First-principles data

vacuum-separated Hf0.5Zr0.5O2 (111) slab containing 5 cation planes and constructed from the non-centrosymmetric orthorhombic structure (space group Pca2_1), polar axis: c, cation order: alternating Hf/Zr planes, cell: 1×2 (91 Å²), positive face: 1 F⁻ added per cell, negative face: 1 O replaced with F per cell
functional: r²SCAN+rVV10
remark: not checked against measurements; includes the effect of the field from its faces' net charge
excess stress per surface in the direction of the 7.14 Å cell edge (positive values tensile): 3.55 N/m
excess stress per surface transverse to the 7.14 Å cell edge (positive values tensile): 3.07 N/m
magnitude of the excess stress σxy per face (x along the 7.14 Å cell edge): 0.14 N/m